Au2S [Pn-3m] was studied in PBEsol (remark: without LO-TO splitting), where its ω_max(Γ) equals 409 1/cm.